Calculated properties

| formula | symmetry | case | method | remark | result |
|---|---|---|---|---|---|
| tetragonal Ca₂Pt₅P₂ | P4/mmm | Ca-site Zr (16-fold site), 1 in 8 | HSE06 | - | D(E) averaged from about 0.4 eV below to about 0.4 eV above E_F 0.198 states/eV per atom |
| orthorhombic ScHfAg(001) | Pnma | 18.1 Å film | rMS-RPBEl | - | theoretical energy band gap 0.00 eV |
| monoclinic Mg₂Hg₅Te₇ | Cm | Hg-site In (site 1 of 5), 1 in 15 | PBEsol | - | theoretical HOMO-LUMO energy gap ΔE_HL 0.000 eV |
| orthorhombic Mg₃CdO₄ | Pmn2₁ | Mg-site Na (site 2 of 2), 1 in 12 | r2SCAN-L | - | M_tot per cell 1 Bohr magnetons; maximum atom-resolved spin moment 0.137 Bohr magnetons |
| rhombohedral YSc₃Ni₄ | R-3m | - | PBEsol | - | C33 94.64 GPa; C44 50.39 GPa; Voigt-Reuss-Hill Poisson ratio ν_VRH 0.335; v_L (polycrystal) 5.013 km/s; polycrystalline transverse sound velocity 2.499 km/s; Debye temperature Θ_D from the average sound velocity 330.4 K |
| hexagonal rubidium manganese bromide | P6₃/mmc | - | SOGGA | not the ground state | magnetization M 1.00 μB per atom |
| orthorhombic Zr₃TiNb₂Sn₂Pb | Amm2 | - | PET-OMat-S (machine-learned potential) | - | V/N 21.6 Å³/atom |
| trigonal Hf₂Zr₂S₇Se | P3m1 | neutral S vacancy (site 6 of 7), 48-atom cell | HLE16 | - | theoretical largest energy gap near the Fermi level 0.562 eV; theoretical HOMO-LUMO energy gap ΔE_HL 0.000 eV |
| hexagonal Co₃Si | P6₃/mmc | Si-site Li, 16.7% Li | r²SCAN | - | spin polarization P close to the Fermi level -62.26 %; maximum atom-resolved spin moment 1.747 Bohr magnetons |
| 4H-zinc sulfide | - | S-site Ge (site 1 of 2), 1 in 16 | PBEsol | doubtful: the moment doesn't fit the electron count, so bands are partly filled on this k-mesh | M_tot per cell 0.625 Bohr magnetons; maximum atom-resolved spin moment 0.139 Bohr magnetons |
| monoclinic In₃GaP₂Sb₂ | Pm | neutral Sb vacancy (next to 1 Ga and 3 In), 32-atom cell, from the pure elements | PBEsol | - | formation energy 0.77 eV |
| monoclinic RbK₃Cu₂As₂ | Pm | neutral As vacancy (8-fold site), 32-atom cell, from the pure elements | HSE06 | doubtful: a label or description may not fit the structure that was computed | formation energy 3.78 eV |